DFT results

S at a Σ = 13 (320)[001] symmetric tilt GB in face-centred cubic Cu, one solute per 0.69 nm² of boundary area by DFT-r2SCAN (remark: not checked against measurements) → free-surface segregation energy from a substitutional site in bulk Cu (negative if bound) (solute left where the cleavage finds it) -2.50 eV
interstitial Mg in amorphous Si2N2O, charge state q = 0, lowest-energy site per supercell, averaged over supercells by HSE06 on r²SCAN geometries (remark: not checked against measurements; a learned potential made the glass; the guest binds to a flaw of the glass in some cells; the glass settled further in some cells) → solution energy (against a free Mg atom) -2.30 eV